Calculated properties

At the HSE06 hybrid DFT level, As2 Ba2 Hg1 in Cmc2_1 ((001) in-plane biaxial strain of -1.6%) shows a longest distance from Ba to its first shell of neighbours of 3.470 Å. According to r2SCAN meta-GGA, Ba3Cu6SiGe2 in C2/m (+2.25% biaxial strain in the (001) plane) has a longest distance from Ba to its first shell of neighbours of 3.750 Å and a strain normal to the (001) plane of -0.908 %. At the r2SCAN meta-GGA level, Ba3 Sn5 in Cmcm ((001) in-plane biaxial strain of +2%) shows a longest distance from Ba to its first shell of neighbours of 4.017 Å and a strain normal to the (001) plane of -0.952 %. According to HSE06 hybrid DFT, Ba2 Bi2 Zn1 in Ibam ([010] axis strained uniaxially by -2.4%) has a longest distance from Ba to its first shell of neighbours of 3.739 Å and a mean transverse strain of 0.511 %. At the r2SCAN meta-GGA level, Ba3Ge4 in Cmmm (-0.5% biaxial strain in the (001) plane) shows a longest distance from Ba to its first shell of neighbours of 3.915 Å. At the r2SCAN meta-GGA level, orthorhombic BaSi2 (pressure: 6 GPa) shows a longest distance from Ba to its first shell of neighbours of 3.558 Å and a change in volume of -12.59 %. According to r2SCAN meta-GGA, Ba1 Ca1 Pb1 in Pnma (pressure: 4 GPa) has a longest distance from Ba to its first shell of neighbours of 4.465 Å and a change in volume of -10.75 %. At the r2SCAN meta-GGA level, BaPbSn2O6 in Amm2 (-1% biaxial strain in the (001) plane) shows a longest distance from Ba to its first shell of neighbours of 3.023 Å and a strain normal to the (001) plane of 0.911 %. At the r2SCAN meta-GGA level, Ba1 Ge2 Ru2 in Fddd (pressure: 4.5 GPa) shows a longest distance from Ba to its first shell of neighbours of 3.655 Å and a change in volume of -4.082 %. At the r2SCAN meta-GGA level, Ba1 Ni2 Sn2 Sr1 in Cm ((001) in-plane biaxial strain of -0.75%) shows a longest distance from Ba to its first shell of neighbours of 2.973 Å and a strain normal to the (001) plane of 0.593 %. According to r2SCAN meta-GGA, Ba1 Ca1 Cu8 P4 in C2/m ((100) in-plane biaxial strain of +0.75%) has a longest distance from Ba to its first shell of neighbours of 3.549 Å and a strain normal to the (100) plane of -0.400 %. At the r2SCAN meta-GGA level, Ba1 O5 Ti2 in Pnma ([010] axis strained uniaxially by +1.6%) shows a longest distance from Ba to its first shell of neighbours of 3.087 Å and a mean transverse strain of -0.645 %.